First-principles data

Compound  Case  Method  Remark  Result
low quartz (silicon dioxide)  B_Si–Al_Si, charge -1, spin 1/2, about C1 symmetry, nucleus: O with 1 B at 1.44 Å and 1 Si at 1.59 Å, 2.35 Å from the atom with the most spin  HSE06  HSE06, which gave the structure, may spread the hole too far  ¹⁷O Fermi contact term -2.66 MHz; A_dip(¹⁷O) (A∥ = A_iso + 2A_dip) -9.21 MHz; ¹⁷O quadrupole coupling constant -6.10 MHz; quadrupole asymmetry parameter 0.34; integrated spin magnetization in the atom's Voronoi volume 0.049 electrons; s contribution to the site's PAW-sphere spin magnetisation 0.001 electrons
m-hafnia  Hᵢ defect, charge 0, spin 1/2, about C1 symmetry, nucleus: O with 1 H at 1.80 Å and 3 Hf at 2.07 to 2.15 Å, 1.8 Å from the atom with the most spin  PBEsol on HSE06 geometries  this charge is never the stable one  ¹⁷O Fermi contact term -61.8 MHz; A_dip(¹⁷O) (A∥ = A_iso + 2A_dip) -21.7 MHz; ¹⁷O quadrupole coupling constant 1.18 MHz; integrated spin magnetization in the atom's Voronoi volume 0.136 electrons